Calculated properties

* monoclinic Ti-Nb-Al compound TiNbAl₆ (#12), Zn-on-Al substitution (Zn_Al) (next to 8 Al, 1 Nb and 3 Ti), dopant: Zn, 16.7%: GGA-PBEsol unit-cell parameter a 9.418 Å, cell length b 3.776 Å, lattice constant c 7.596 Å, mean dopant-site bond length (CN = 12) 2.792 Å, relative variation of the volume per atom -1.016 %
* BeZnO2 (I-42d): GGA-PBEsol unit-cell parameter a 4.254 Å, lattice constant c 7.937 Å, density 4.920 g/cc, mean nearest-neighbor separation 1.737 Å, minimum interatomic distance 1.659 Å